epsilon-FeSi, +2.4% strain applied along the [001] axis; r2SCAN; energy relative to the unstrained cell 6.615 meV/atom; uniaxial stress, positive in tension 8.187 GPa
AlInPSb (P3m1, trigonal), biaxially strained by -1% in the (10-10) plane; PET-OMat-S (machine-learned potential); energy relative to the unstrained cell 1.587 meV/atom; mean in-plane stress, positive in tension -0.923 GPa
InPO4 (P3121), +4.5% shear strain between [1-100] and [11-20]; SevenNet-l3i5 (machine-learned potential); energy relative to the unstrained cell 0.896 meV/atom; shear stress 0.432 GPa
Zn2Mg5O7 (C2/m, monoclinic), +4.5% axial strain along [010] at fixed cross-section; MACE-MPA-0+D3(BJ) (machine-learned potential); energy relative to the unstrained cell 14.14 meV/atom; uniaxial stress, positive in tension 9.655 GPa
SnGe3SeTe3 (Cm, monoclinic), (001) plane strained biaxially by +2%, remaining dimensions unchanged; SevenNet-0 (machine-learned potential); energy relative to the unstrained cell 5.508 meV/atom; mean in-plane stress, positive in tension 1.496 GPa
tetragonal NbKO3, +0.8% strain applied along the [100] axis; PBE; energy relative to the unstrained cell 0.716 meV/atom; uniaxial stress, positive in tension 2.160 GPa
β-GaSe, +2.25% [1-100]/[0001] shear strain; PET-OMat-S+D3(BJ) (machine-learned potential); energy relative to the unstrained cell 0.328 meV/atom; shear stress 0.186 GPa
AlN, biaxially strained by +2.4% in the (11-20) plane; rSCAN; energy relative to the unstrained cell 15.87 meV/atom; mean in-plane stress, positive in tension 10.30 GPa
SnSiC2 (P63mc), -2.4% biaxial strain in the (0001) plane, other dimensions held; PBE; energy relative to the unstrained cell 20.91 meV/atom; mean in-plane stress, positive in tension -10.91 GPa
InTlMg2H6 (P4/mmm, tetragonal), biaxially strained by +1.2% in the (100) plane; PBE; energy relative to the unstrained cell 0.667 meV/atom; mean in-plane stress, positive in tension 0.817 GPa
Cd2MgSTe2 (Imm2, orthorhombic), biaxially strained by +1% in the (100) plane; PBE; energy relative to the unstrained cell 1.050 meV/atom; mean in-plane stress, positive in tension 0.627 GPa
IrRu3O8 (C2/m, monoclinic), biaxially strained by +0.75% in the (001) plane; GFN1-xTB (tight binding); energy relative to the unstrained cell 0.869 meV/atom; mean in-plane stress, positive in tension 1.742 GPa
ZrHfSe4, 2D sheet, uniaxially strained by +1% along a shortest lattice vector; PET-MAD-S 1.6 (machine-learned potential); energy relative to the unstrained cell 0.774 meV/atom; uniaxial stress, positive in tension 0.612 N/m
Ge2Sb2Te5 (Cm, monoclinic), biaxially strained by -2% in the (001) plane; SevenNet-l3i5 (machine-learned potential); energy relative to the unstrained cell 5.770 meV/atom; mean in-plane stress, positive in tension -1.468 GPa
NbTaN2 (Amm2, orthorhombic), -1% strain applied along the [100] axis; MACE-MPA-0 (machine-learned potential); energy relative to the unstrained cell 1.428 meV/atom; uniaxial stress, positive in tension -4.192 GPa
CrWB8 (C2/m, monoclinic), biaxially strained by +1.6% in the (010) plane; PET-OMat-S (machine-learned potential); energy relative to the unstrained cell 9.232 meV/atom; mean in-plane stress, positive in tension 11.18 GPa
WMo2 (P-3m1), -1% biaxial strain in the (0001) plane; SCAN (remark: doubtful); energy relative to the unstrained cell 4.907 meV/atom
zinc-blende CdS (F-43m), +2% uniaxial strain along [111]; PBE+D3(BJ); energy relative to the unstrained cell 1.864 meV/atom; uniaxial stress, positive in tension 1.323 GPa
ZnS (P3m1, trigonal), (0001) plane strained biaxially by -3.6%, remaining dimensions unchanged; r2SCAN (remark: doubtful); energy relative to the unstrained cell 33.16 meV/atom
Mg2SnGeO6 (R3), -2% biaxial strain in the (11-20) plane; MACE-MPA-0 (machine-learned potential); energy relative to the unstrained cell 9.046 meV/atom; mean in-plane stress, positive in tension -6.995 GPa
ZrHf2CN2 (Imm2, orthorhombic), (001) plane strained biaxially by +2%, remaining dimensions unchanged; PET-OMAD-S (machine-learned potential); energy relative to the unstrained cell 16.32 meV/atom; mean in-plane stress, positive in tension 10.70 GPa
PtSn2S5Se (P3m1, trigonal), -1% strain applied along the [0001] axis; PBE+D3(BJ); energy relative to the unstrained cell 0.286 meV/atom; uniaxial stress, positive in tension -0.282 GPa
Ga2PAs (Pmn21, orthorhombic), +1.6% strain applied along the [010] axis; PBEsol; energy relative to the unstrained cell 1.958 meV/atom; uniaxial stress, positive in tension 1.926 GPa
Ge5Si (P3m1, trigonal), (11-20) plane strained biaxially by +2.25%, remaining dimensions unchanged; Tersoff (force field); energy relative to the unstrained cell 13.22 meV/atom; mean in-plane stress, positive in tension 4.035 GPa